First-principles data

Ca3LaIn2 in Pmc21 by r2SCAN meta-GGA → electrons per atom (filled shells, La 5d) 2.2, band centre from the Fermi level (filled shells, La 5d) -1.18 eV, electrons per atom (filled shells, La 4f) 0.1, band centre from the Fermi level (filled shells, La 4f) -0.66 eV, electrons per atom (filled shells, In 5s) 1.5, band centre from the Fermi level (filled shells, In 5s) -5.21 eV
Fe2CrGa in F-43m by r2SCAN meta-GGA → electrons per atom (filled shells, Fe 3d) 6.7, band centre from the Fermi level (filled shells, Fe 3d) -2.56 eV, electrons per atom (filled shells, Cr 3d) 5.1, band centre from the Fermi level (filled shells, Cr 3d) -2.41 eV, electrons per atom (filled shells, Ga 4s) 1.2, band centre from the Fermi level (filled shells, Ga 4s) -7.37 eV
trigonal Fe₁₂N₅ in #162 by r2SCAN meta-GGA → electrons per atom (filled shells, Fe 3d) 6.6, band centre from the Fermi level (filled shells, Fe 3d) -3.13 eV, electrons per atom (filled shells, N 2p) 4.4, band centre from the Fermi level (filled shells, N 2p) -6.56 eV
tetragonal Lu₅In₃O in #140 by r2SCAN meta-GGA → electrons per atom (filled shells, In 5p) 2.6, band centre from the Fermi level (filled shells, In 5p) -1.87 eV, electrons per atom (filled shells, O 2p) 4.8, band centre from the Fermi level (filled shells, O 2p) -6.25 eV
tetragonal Ca₂Cu₄ZnGa₃ in #115 by r2SCAN meta-GGA → electrons per atom (filled shells, Cu 3d) 9.7, band centre from the Fermi level (filled shells, Cu 3d) -3.31 eV, electrons per atom (filled shells, Zn 3d) 10, band centre from the Fermi level (filled shells, Zn 3d) -7.44 eV, electrons per atom (filled shells, Ga 4s) 1.5, band centre from the Fermi level (filled shells, Ga 4s) -6.40 eV
tetragonal In₂Ga₂Sn in #127 by r2SCAN meta-GGA → electrons per atom (filled shells, Ga 4p) 2.0, band centre from the Fermi level (filled shells, Ga 4p) -3.85 eV, electrons per atom (filled shells, Sn 5s) 1.5, band centre from the Fermi level (filled shells, Sn 5s) -6.48 eV, electrons per atom (filled shells, Sn 5p) 2.2, band centre from the Fermi level (filled shells, Sn 5p) -3.21 eV
trigonal Nb₃MnGa₂C₂ in #156 by r2SCAN meta-GGA → electrons per atom (filled shells, Ga 4p) 2.2, band centre from the Fermi level (filled shells, Ga 4p) -3.17 eV, electrons per atom (filled shells, C 2p) 3.2, band centre from the Fermi level (filled shells, C 2p) -4.79 eV
tetragonal FeNi₂Pt in #119 by r2SCAN meta-GGA → electrons per atom (filled shells, Fe 3d) 6.5, band centre from the Fermi level (filled shells, Fe 3d) -3.61 eV, electrons per atom (filled shells, Ni 3d) 8.8, band centre from the Fermi level (filled shells, Ni 3d) -2.14 eV, electrons per atom (filled shells, Pt 5d) 9.1, band centre from the Fermi level (filled shells, Pt 5d) -4.04 eV
orthorhombic CeIrH₃ in #63 by r2SCAN meta-GGA → electrons per atom (filled shells, Ce 5d) 2.1, band centre from the Fermi level (filled shells, Ce 5d) -4.02 eV, electrons per atom (filled shells, Ce 4f) 1.2, band centre from the Fermi level (filled shells, Ce 4f) -0.60 eV, electrons per atom (filled shells, Ir 5d) 7.9, band centre from the Fermi level (filled shells, Ir 5d) -3.31 eV
triclinic C₂₈H₂₂Cl₄N₂Pt in #2 by r²SCAN+rVV10 → electrons per atom (filled shells, N 2p) 3.6, band centre from the valence band top (filled shells, N 2p) -5.68 eV, electrons per atom (filled shells, H 1s) 0.7, band centre from the valence band top (filled shells, H 1s) -5.11 eV, electrons per atom (filled shells, Pt 5d) 7.9, band centre from the valence band top (filled shells, Pt 5d) -4.50 eV
monoclinic Y₆SiP₂S₃ in #12 by r2SCAN meta-GGA → electrons per atom (filled shells, Y 4d) 2.0, electrons per atom (filled shells, Si 3p) 3.2, band centre from the Fermi level (filled shells, Si 3p) -1.84 eV, electrons per atom (filled shells, P 3p) 4.0, band centre from the Fermi level (filled shells, P 3p) -3.25 eV, electrons per atom (filled shells, S 3p) 4.7
hexagonal SrPd₃AgIn in #187 by r2SCAN meta-GGA → electrons per atom (filled shells, In 5p) 2.2, band centre from the Fermi level (filled shells, In 5p) -3.08 eV
V3Ru2Rh in P4/mmm by r2SCAN meta-GGA → electrons per atom (filled shells, V 3d) 3.8, band centre from the Fermi level (filled shells, V 3d) -2.52 eV, electrons per atom (filled shells, Ru 4d) 7.3, band centre from the Fermi level (filled shells, Ru 4d) -3.55 eV, electrons per atom (filled shells, Rh 4d) 8.3, band centre from the Fermi level (filled shells, Rh 4d) -3.55 eV
orthorhombic Fr(NH₃)NH₂ in #62 by r2SCAN meta-GGA → electrons per atom (filled shells, N 2p) 4.4, band centre from the valence band top (filled shells, N 2p) -3.77 eV, electrons per atom (filled shells, H 1s) 0.5, band centre from the valence band top (filled shells, H 1s) -6.60 eV
cubic LaAgAuIn in #216 by r2SCAN meta-GGA → electrons per atom (filled shells, La 5d) 2.4, band centre from the Fermi level (filled shells, La 5d) -2.47 eV, electrons per atom (filled shells, La 4f) 0.2, band centre from the Fermi level (filled shells, La 4f) -2.48 eV, electrons per atom (filled shells, Ag 4d) 9.7, band centre from the Fermi level (filled shells, Ag 4d) -4.97 eV
orthorhombic Ca₂MnIr₂ in #71 by r2SCAN meta-GGA → electrons per atom (filled shells, Mn 3d) 5.5, band centre from the Fermi level (filled shells, Mn 3d) -3.11 eV, electrons per atom (filled shells, Ir 5d) 8.4, band centre from the Fermi level (filled shells, Ir 5d) -2.49 eV
rhombohedral TlAg₂ScF₆ in #148 by r2SCAN meta-GGA → electrons per atom (filled shells, Sc 3d) 1.0, band centre from the valence band top (filled shells, Sc 3d) -4.01 eV, electrons per atom (filled shells, F 2p) 5.6, band centre from the valence band top (filled shells, F 2p) -3.39 eV
orthorhombic BaInSn₄ in #71 by r2SCAN meta-GGA → electrons per atom (filled shells, Ba 5p) 6.0, band centre from the Fermi level (filled shells, Ba 5p) -13.88 eV, electrons per atom (filled shells, In 5s) 1.5, band centre from the Fermi level (filled shells, In 5s) -4.56 eV, electrons per atom (filled shells, In 5p) 1.7, band centre from the Fermi level (filled shells, In 5p) -3.72 eV
orthorhombic Cu₂SnS₃ in #43 by r2SCAN meta-GGA → electrons per atom (filled shells, Cu 3d) 9.7, band centre from the Fermi level (filled shells, Cu 3d) -2.24 eV, electrons per atom (filled shells, Sn 5s) 1.3, band centre from the Fermi level (filled shells, Sn 5s) -9.11 eV, electrons per atom (filled shells, Sn 5p) 1.9, electrons per atom (filled shells, S 3p) 4.8
triclinic FrNp₂O₆ in #2 by r²SCAN+U → electrons per atom (filled shells, Np 6d) 1.6, band centre from the valence band top (filled shells, Np 6d) -3.90 eV, electrons per atom (filled shells, Np 5f) 3.6, band centre from the valence band top (filled shells, Np 5f) -1.77 eV, electrons per atom (filled shells, O 2p) 4.5, band centre from the valence band top (filled shells, O 2p) -2.93 eV
orthorhombic YFeAl₄ in #51 by r2SCAN meta-GGA → electrons per atom (filled shells, Y 4d) 2.2, band centre from the Fermi level (filled shells, Y 4d) -2.28 eV, electrons per atom (filled shells, Fe 3d) 7.1, band centre from the Fermi level (filled shells, Fe 3d) -1.78 eV, electrons per atom (filled shells, Al 3p) 2.2, band centre from the Fermi level (filled shells, Al 3p) -3.41 eV
Th3Ni2B2C3 in I4/mmm by r2SCAN meta-GGA → electrons per atom (filled shells, Th 6d) 2.4, electrons per atom (filled shells, Th 5f) 0.5, band centre from the Fermi level (filled shells, Th 5f) -2.23 eV, electrons per atom (filled shells, Ni 3d) 8.8, band centre from the Fermi level (filled shells, Ni 3d) -2.48 eV, electrons per atom (filled shells, B 2p) 2.5
orthorhombic Sc₆Cu₂Ga in #71 by r2SCAN meta-GGA → electrons per atom (filled shells, Sc 3d) 1.8, band centre from the Fermi level (filled shells, Sc 3d) -1.32 eV, electrons per atom (filled shells, Cu 3d) 9.6, band centre from the Fermi level (filled shells, Cu 3d) -3.69 eV, electrons per atom (filled shells, Ga 4s) 1.3, band centre from the Fermi level (filled shells, Ga 4s) -6.47 eV
orthorhombic Ti₂Ta₃B₆ in #65 by r2SCAN meta-GGA → electrons per atom (filled shells, Ti 3d) 2.9, band centre from the Fermi level (filled shells, Ti 3d) -2.28 eV, electrons per atom (filled shells, Ta 5d) 3.9, band centre from the Fermi level (filled shells, Ta 5d) -3.35 eV, electrons per atom (filled shells, B 2p) 2.6, band centre from the Fermi level (filled shells, B 2p) -4.74 eV